Compound	Space group	Case	Functional	Remark	Result
Pd3PtGe2Si2	No. 6	-	PET-MAD-S 1.6 (machine-learned potential)	-	K_0 139 GPa
cubic TaC	-	H_{i}⁰, 32-atom host supercell, C-rich regime	PBE	-	ΔE_f 2.04 eV
AuGaTe2(11-20)	No. 156	t_film = 6.6 Å	LDA	-	γ_surf 0.26 J/m²
SnPt2S6	P-31m	-	PET-MAD-S 1.6+D3(BJ) (machine-learned potential)	-	volume 20.4 Å3/atom
ordered LaAl1.5In0.5	No. 25	-	PBEsol	-	mean density of states in a window of roughly ±0.4 eV centred on E_F 0.557 states/eV per atom
ordered YSc0.5In0.5N2	No. 160	V_{In}⁰, 32 atoms per supercell	PBEsol	doubtful: the moment doesn't fit the electron count, so bands are partly filled on this k-mesh	net magnetic moment of the simulation cell (spin only) 0.604 μB; maximum local spin moment 0.083 μB
ordered Ga0.25Al0.75N	No. 215	V_{Al}⁰, 32 atoms per supercell	LDA	-	average outward relaxation of the first-neighbor shell around the defect 0.208 angstrom; largest displacement magnitude among host-lattice atoms 0.208 angstrom
CsAgO	No. 139	-	LDA	-	formation energy per atom -0.89 eV/atom